Computed values

Within ωB97X-D3(BJ), gaseous TaBr4 (name: tantalum tetrabromide) is found to have a zero point energy (ZPE) of 0.090 eV, a smallest harmonic wavenumber of 45 cm-1 and a highest harmonic frequency of 300 cm-1.
gaseous CoMe(CO)⁺ (quartet, cation of: carbonyl(methyl)cobalt) was studied in ωB97X-D3(BJ), where its zero point energy (ZPE) equals 1.133 eV, its smallest harmonic wavenumber equals 75 cm-1 and its highest harmonic frequency equals 3166 cm-1.
gaseous Ir(OAc)⁻ (doublet, rearranged, anion of: (acetato)iridium) was studied in ωB97X-D3(BJ) (remark: a ground state's spin is unsure), where its zero point energy (ZPE) equals 1.379 eV, its smallest harmonic wavenumber equals 48 cm-1 and its highest harmonic frequency equals 3154 cm-1.
gaseous SnCl(OEt)⁻ (doublet, anion of: chloro(ethoxo)tin) was studied in ωB97X-D3(BJ), where its zero point energy (ZPE) equals 1.913 eV.
gaseous SiH2(CF3) (name: dihydrido(trifluoromethyl)silicon) was studied in ωB97X-D3(BJ), where its zero point energy (ZPE) equals 0.806 eV, its smallest harmonic wavenumber equals 140 cm-1 and its highest harmonic frequency equals 2273 cm-1.
Within ωB97X-D3(BJ), gaseous SnCl3(OCH2CF3)⁻ (doublet, anion of: trichloro(2,2,2-trifluoroethoxo)tin) is found to have a zero point energy (ZPE) of 1.362 eV.
gaseous WO2(OMe)2⁺ (doublet, cation of: dimethoxodioxotungsten) was studied in ωB97X-D3(BJ), where its zero point energy (ZPE) equals 2.450 eV.
gaseous [GaF3]2 (name: gallium trifluoride dimer) was studied in ωB97X-D3(BJ), where its zero point energy (ZPE) equals 0.396 eV, its smallest harmonic wavenumber equals 33 cm-1 and its highest harmonic frequency equals 773 cm-1.
Within ωB97X-D3(BJ), gaseous HfF3(NH2) (name: amidotrifluorohafnium) is found to have a zero point energy (ZPE) of 0.821 eV, a smallest harmonic wavenumber of 47 cm-1 and a highest harmonic frequency of 3662 cm-1.
gaseous SnMe2(OMe)2⁺ (doublet, cation of: dimethoxodimethyltin) was studied in ωB97X-D3(BJ), where its zero point energy (ZPE) equals 4.183 eV.
gaseous ClNO⁺ (doublet, in loosely held pieces, cation of: nitrosyl chloride) was studied in ωB97X-D3(BJ), where its zero point energy (ZPE) equals 0.177 eV.
gaseous GaFI2⁺ (doublet, cation of: fluorodiiodogallium) was studied in ωB97X-D3(BJ), where its zero point energy (ZPE) equals 0.098 eV.
Within ωB97X-D3(BJ), gaseous XeF (name: xenon monofluoride) is found to have a zero point energy (ZPE) of 0.013 eV and an ω_e of 211 cm-1.
gaseous InH⁻ (doublet, anion of: indium monohydride) was studied in ωB97X-D3(BJ), where its zero point energy (ZPE) equals 0.081 eV and its ω_e equals 1307 cm-1.
Within ωB97X-D3(BJ), gaseous ZrCl⁻ (triplet, anion of: zirconium monochloride) is found to have a zero point energy (ZPE) of 0.019 eV and an ω_e of 301 cm-1.
gaseous SiH3(CF3)⁻ (doublet, anion of: (trifluoromethyl)silane) was studied in ωB97X-D3(BJ) (remark: the ion is at best metastable), where its zero point energy (ZPE) equals 0.955 eV, its smallest harmonic wavenumber equals 141 cm-1 and its highest harmonic frequency equals 2091 cm-1.